Computed values

Calculations on BaZnO2 [P3121] with DFT-r2SCAN yield a κ_L along a at 300 K (BTE, r2SCAN) of 2.70 W/mK, a BTE-calculated b-direction phonon thermal conductivity κ_ph at 300 K in r2SCAN of 2.70 W/mK, a lattice thermal conductivity along [001] at 300 K obtained by solving the BTE with r2SCAN force constants of 3.13 W/mK, a MFP below which phonons contribute 50% of κ_lat at 300 K (r²SCAN, BTE) of 41.2 nm, a κ_L (avg., isotopically pure, 300 K, r2SCAN-BTE) of 2.85 W/mK and a four-phonon scattering fraction for heat-carrying modes at 300 K from the Boltzmann transport equation with r2SCAN of 10.0 %.